Compound & Symmetry & Case & Method & Remark & Result & measured \\
\hline
TaTiMoPt & I4/mmm, No. 139 & - & EAM (force field) & - & G$_{VRH}$ 61.03 GPa; Hill Young's modulus E$_H$ 165.4 GPa; max. Γ phonon freq. (computed cell) 256.9 cm-1; alloy formation enthalpy from the P4/mmm parent compounds Ti$_2$MoPt and Ta$_2$MoPt 21.30 meV per atom; isotropic Poisson ratio (VRH) 0.355; isotropic aggregate V$_P$ 4.591 km/s & - \\
IrB (iridium monoboride) & - & (11$\bar{2}$0)-oriented slab, ca. 14 Å thick, outermost iridium exchanged for ruthenium & DFT (PBEsol) & - & DOS near E$_F$ (about ±0.2 eV) 0.446 states/eV per atom & - \\
MnRuBi$_3$P & Pm, No. 6 & - & DFT (PBEsol) & not the ground state & DOS near E$_F$ (about ±0.4 eV) 0.673 states/eV per atom; spin polarisation near the Fermi level -28.12 %; maximum local spin moment 2.367 μB; alloy formation enthalpy from the P2/m parent compounds MnRuP$_4$ and MnRuBi$_4$ 110.4 meV per atom & - \\
AgTeI & C2/m, No. 12 & - & TM & doubtful: it includes the strain energy of another functional's geometry & ΔE$_f$ -0.2 eV atom⁻¹ & - \\
WSTe & R3m, No. 160 & two-dimensional crystal, 4 ML & DFT-LDA & - & calculated VBM–CBM gap 0.0 eV & - \\
RbNa$_2$SbO$_4$(100) & I$\bar{4}$2m, No. 121 & thickness t = 14.9 Å & r²SCAN+D3(BJ)-ATM & - & surface energy per unit area 0.7 J/m² & - \\
FeCuGe$_4$ & Fmmm, No. 69 & - & DFT-LDA & - & DOS near E$_F$ (about ±0.4 eV) 0.390 states/eV per atom & - \\
Ba2TiRuO6 & Cmmm & - & EV93 & - & DOS near E$_F$ (about ±0.4 eV) 0.262 states/eV per atom; spin polarisation near the Fermi level -33.06 %; maximum local spin moment 1.343 μB & - \\
K2TiF5 & Immm & (100) surface, 4.0 Å film & DFT (PBEsol) & - & total magnetic moment per atom 0.1 μB/atom & - \\
TiBi4 & P4/mcc & - & DFT (PBEsol) & without LO-TO splitting & highest phonon wavenumber at q = 0 (without LO–TO splitting) 232 cm-1 & - \\
CoPS (cobalt phosphosulfide) & P2$_1$/c, No. 14 & (110) facet, thickness t = 11.3 Å & DFT (r2SCAN) & doubtful: the gap is so narrow that the bands may be crossed or inverted & calculated VBM–CBM gap 0.0 eV & bulk CoPS (pyrite-type derivative, tetragonal): band gap = 0.4 eV (298 K) \\
Ti$_2$CF$_2$ & P$\bar{3}$m1, No. 164 & two-dimensional crystal, 3 ML & r²SCAN+D3(BJ) & - & DOS near E$_F$ (about ±0.2 eV) 0.353 states/eV per atom & - \\